tetragonal Al₆Mn₆NbSi₈ in I4mm, No. 107 by PBEsol+DMFT at 600 K with a fixed double counting, paramagnetic → paramagnet's gap by DMFT 0.0 eV, mass enhancement by DMFT 1.61, electronic heat capacity coefficient γ by DMFT, per formula unit 32.4 mJ/(mol K²), largest instantaneous local moment along one axis by DMFT 1.87 μB, paramagnet's largest lasting local moment along one axis by DMFT 0.66 μB
orthorhombic FePPd in Pnma, No. 62, double counting: fixed, bands: r2scan, kelvin: 600 by r2SCAN+DMFT at 600 K with a fixed double counting, paramagnetic → paramagnet's gap by DMFT 0.0 eV, paramagnet's largest lasting local moment along one axis by DMFT 0.60 μB, largest instantaneous local moment along one axis by DMFT 1.77 μB